Cu₂LuMg [Fm-3m, No. 225]; PBEsol; density of states within about 0.2 eV of the Fermi energy: 0.678 states/eV per atom; avg. Fermi velocity v_F: 5.370 10⁵ m/s; Hill shear modulus: 31.73 GPa; polycrystalline Young's modulus (Hill): 84.45 GPa; elastic stiffness coefficient c11: 115.5 GPa; elastic stiffness coefficient c12: 66.96 GPa
AlN [Fm-3m], +1.5% uniaxial strain along [001]; PBEsol; CBM effective mass: 0.39 m₀